{"compound": "CaTiO3 perovskite (1 Y replacing Ti, 1 H interstitial, 8-f.u. cell)", "system": "stress-free P1 cell, most stable ordering found, pseudocubic frame with a ≤ b ≤ c, single-domain state at 0 K, strain held fixed", "method": "r2SCAN+rVV10 with PBEsol's Born charges and ε∞", "remark": "this method missed its lab check; the cell is polar, so this may be a frozen ferroelectric's response; r2SCAN+rVV10 overestimates undoped CaTiO3's permittivity", "avg. static dielectric constant κ": 74.9, "ε_a(0)": 62.3, "b-axis static dielectric constant": 127, "zero-frequency relative permittivity for E ∥ c": 35.2}
{"compound": "P42/nmc tetragonal ZrO2, La on 12.5% of cation sites, compensating O vacancies on 3.12% of O sites", "system": "lattice-matched to the polar phase's (001) plane under 0% biaxial strain, own minimum-energy orientation, cation disorder from a single Zr28La4O62 SQS", "method": "r2SCAN", "remark": "the same calculation in r2SCAN+rVV10 missed its lab check; the tetragonal cell is distorted, and is tetragonal only on average; functionals disagree widely", "mean static dielectric constant at fixed strain": 32.6, "static κ normal to the film at fixed strain, in-plane fourfold axis": 39.7, "smallest principal static relative permittivity, strain-clamped": 24.1, "second-largest principal static permittivity at constant strain": 33.1, "highest principal static relative permittivity at constant strain": 40.7}
{"compound": "P42/nmc tetragonal HfO2, Al on 6.25% of cation sites, compensating O vacancies on 1.56% of O sites", "system": "lattice-matched to the polar phase's (001) plane under -1% biaxial strain, own minimum-energy orientation, cation disorder from a single Hf30Al2O63 SQS", "method": "r2SCAN+rVV10", "remark": "this method missed its lab check; the tetragonal cell is distorted, and is tetragonal only on average", "mean static dielectric constant at fixed strain": 26.9, "static κ normal to the film at fixed strain, in-plane fourfold axis": 31.1, "smallest principal static relative permittivity, strain-clamped": 19.6, "second-largest principal static permittivity at constant strain": 28.8, "highest principal static relative permittivity at constant strain": 32.3}
{"compound": "tetragonal (P42/nmc) HfO2 with Gd on 6.25% of the cation sites, Ti on 3.12% of the cation sites and compensating vacancies on 1.56% of the O sites", "system": "stress-free, one quasi-random Hf29Gd2TiO63 cell", "method": "r2SCAN", "remark": "the same calculation in r2SCAN+rVV10 missed its lab check; the tetragonal cell is distorted, and is tetragonal only on average", "mean static dielectric constant at fixed strain": 44.4, "smallest principal static relative permittivity, strain-clamped": 20.4, "second-largest principal static permittivity at constant strain": 50.9, "highest principal static relative permittivity at constant strain": 61.8}
{"compound": "anatase TiO2", "system": "(001) film clamped to the lattice of LaNiO3, space group I41/amd, the ideal anatase cell's axes a ≤ b, single domain at 0 K and fixed strain", "method": "PBEsol", "remark": "the same calculation in r2SCAN+rVV10 missed its lab check", "avg. static dielectric constant κ": 60.7, "out-of-plane static dielectric constant": 29.3, "ε_a(0)": 76.3, "b-axis static dielectric constant": 76.3, "zero-frequency relative permittivity for E ∥ c": 29.3}
{"compound": "P42/nmc tetragonal ZrO2, La on 6.25% of cation sites, compensating O vacancies on 1.56% of O sites", "system": "lattice-matched to the polar phase's (111) plane under -2% biaxial strain, own minimum-energy orientation, cation disorder from a single Zr30La2O63 SQS", "method": "r2SCAN+rVV10", "remark": "this method missed its lab check; functionals disagree widely", "mean static dielectric constant at fixed strain": 93.4, "static ε_zz at fixed strain, z along the film normal and the fourfold axis at about 55° to z": 158.3, "smallest principal static relative permittivity, strain-clamped": 20.9, "second-largest principal static permittivity at constant strain": 41.0, "highest principal static relative permittivity at constant strain": 218.2}
{"compound": "HfO2 with the monoclinic P21/c crystal structure", "system": "polar-phase (001) in-plane lattice, ε_∥ = -2%, this phase in its lowest-energy epitaxial orientation", "method": "PBEsol", "remark": "not checked against measurements", "mean static dielectric constant at fixed strain": 17.4, "clamped static out-of-plane κ for the long axis along the film normal and the 2-fold axis in the film plane": 14.9, "average high-frequency dielectric constant ε_∞": 4.99, "smallest principal static relative permittivity, strain-clamped": 14.5, "second-largest principal static permittivity at constant strain": 18.2, "highest principal static relative permittivity at constant strain": 19.4}
{"compound": "tetragonal (P42/nmc) ZrO2 with Ge on 6.25% of the cation sites", "system": "stress-free, one quasi-random Zr30Ge2O64 cell", "method": "r2SCAN", "remark": "the same calculation in r2SCAN+rVV10 missed its lab check", "mean static dielectric constant at fixed strain": 44.5, "smallest principal static relative permittivity, strain-clamped": 19.0, "second-largest principal static permittivity at constant strain": 55.1, "highest principal static relative permittivity at constant strain": 59.3}
{"compound": "tetragonal (P42/nmc) ZrO2 with Er on 18.8% of the cation sites and compensating vacancies on 4.69% of the O sites", "system": "stress-free, one quasi-random Zr26Er6O61 cell", "method": "r2SCAN", "remark": "the same calculation in r2SCAN+rVV10 missed its lab check; the tetragonal cell is distorted, and is tetragonal only on average; nearer to cubic than to tetragonal", "mean static dielectric constant at fixed strain": 32.1, "smallest principal static relative permittivity, strain-clamped": 29.2, "second-largest principal static permittivity at constant strain": 31.3, "highest principal static relative permittivity at constant strain": 35.7}
{"compound": "La-doped monoclinic ZrO2 (P21/c) with 6.25% of cation sites doped, charge-compensating O vacancies on 1.56% of O sites and uncompensated O vacancies on a further 1.56%", "system": "zero pressure, one Zr30La2O62 SQS", "method": "r2SCAN", "remark": "not checked against measurements", "mean static dielectric constant at fixed strain": 21.4, "average high-frequency dielectric constant ε_∞": 5.24, "smallest principal static relative permittivity, strain-clamped": 17.8, "second-largest principal static permittivity at constant strain": 22.3, "highest principal static relative permittivity at constant strain": 24.2}
{"compound": "anatase TiO2 with 1 Al for Ti and 1 interstitial H in 16 formula units", "system": "lowest arrangement found, stress-free, space group P1, the ideal anatase cell's axes a ≤ b, single domain at 0 K and fixed strain", "method": "r2SCAN+rVV10 with PBEsol's Born charges and ε∞", "remark": "this method missed its lab check", "avg. static dielectric constant κ": 42.7, "ε_a(0)": 50.8, "b-axis static dielectric constant": 51.9, "zero-frequency relative permittivity for E ∥ c": 25.3}
{"compound": "polar orthorhombic (Pca21) HfO2 with Sc on 6.25% of the cation sites and F on 3.12% of the anion sites", "system": "stress-free, one quasi-random Hf30Sc2O62F2 cell", "method": "HSE06", "mean static dielectric constant at fixed strain": 20.3, "static dielectric constant along the long a axis at fixed strain": 18.1, "b-axis static k value at fixed strain": 21.6, "static relative permittivity ε_r along the polar c-axis at constant strain": 21.4}